At the DFT (PBEsol) level, ordered Hf0.5Ti0.5Ge in Pmma ((001) biaxial strain, ε = +3.6%) (remark: doubtful) shows an energy relative to the unstrained cell of 24.86 meV/atom. At the optB88-vdW level, ordered ZnSn0.5Ge0.5O3 in R3 ((0001) biaxial strain, ε = -1.2%) shows an energy relative to the unstrained cell of 3.629 meV/atom and a mean in-plane stress, positive in tension of -4.328 GPa. At the r2SCAN meta-GGA level, TiWO5 in Pmn21 (+2.4% biaxial strain in the (001) plane, other dimensions held) shows an energy relative to the unstrained cell of 14.45 meV/atom and a mean in-plane stress, positive in tension of 7.123 GPa. According to GFN1-xTB (tight binding), Ru7Co in Amm2 (+1% axial strain in the [001] direction) has an energy relative to the unstrained cell of 1.363 meV/atom and a uniaxial stress, positive in tension of 3.053 GPa. At the PBE+D3(BJ) level, Sn5SbAs6 in Cm (+1% biaxial strain in (100), no Poisson relaxation) (remark: doubtful: it includes the strain energy of another functional's geometry) shows an energy relative to the unstrained cell of 6.919 meV/atom. According to PET-OMat-S (machine-learned potential), GeSi3O8 in Immm (+3% biaxial strain in the (010) plane, other dimensions held) has an energy relative to the unstrained cell of 31.81 meV/atom and a mean in-plane stress, positive in tension of 18.51 GPa. At the PBE+D3(BJ) level, InGaSSe in R3m (+1.6% biaxial strain in the (0001) plane) shows an energy relative to the unstrained cell of 3.665 meV/atom and a mean in-plane stress, positive in tension of 1.492 GPa. According to MACE-MPA-0+D3(BJ) (machine-learned potential), Ba3ZrTi2O9 in Cmmm ([100] axis strained by +3%, remaining dimensions unchanged) has an energy relative to the unstrained cell of 10.74 meV/atom and a uniaxial stress, positive in tension of 8.133 GPa. According to PBE+D3(BJ), PbSb2O6-type SrSb2O6 (+3% biaxial strain in (0001), no Poisson relaxation) has an energy relative to the unstrained cell of 23.98 meV/atom and a mean in-plane stress, positive in tension of 8.022 GPa. At the GFN1-xTB (tight binding) level, ordered Sn0.125Si0.875 in P3m1 (+1.2% axial strain in the [0001] direction) shows an energy relative to the unstrained cell of 1.594 meV/atom and a uniaxial stress, positive in tension of 1.626 GPa. At the PET-OMat-S (machine-learned potential) level, Heusler FeCo2In ((001) biaxial strain, ε = +3%) shows an energy relative to the unstrained cell of 11.40 meV/atom and a mean in-plane stress, positive in tension of 4.735 GPa. At the PET-OMat-S (machine-learned potential) level, FePt2Mn in Pmmm (-1% uniaxial strain along [010]) shows an energy relative to the unstrained cell of 0.959 meV/atom and a uniaxial stress, positive in tension of -2.233 GPa.